First-principles data

amorphous InGaZnO$_4$ cooled from the melt at 270 K/ps, O atom (of a hydroxyl; neighbours Ga at 1.87 Å (which has 4 O), In at 2.14 Å (6 O); H at 1.022 Å; 1.02 Å from the defect) at interstitial H (charge +1; as a hydroxyl; nearest metals Ga at 2.3 Å, Zn at 2.5 Å, Zn at 2.7 Å, In at 2.8 Å and In at 3.5 Å)
functional: r2SCAN meta-GGA
remark: not checked against measurements; a learned potential made the glass; includes a lasting rearrangement of the glass; without the cell's charged background, about 0.2 eV higher per unit of positive charge; with the core hole its sign may differ
O 1s BE shift (initial state only) vs. mean O BE of the defect-free film: 0.30 eV
ΔE$_B$(O 1s, initial state) with respect to the same site in the defect-free cell: 1.08 eV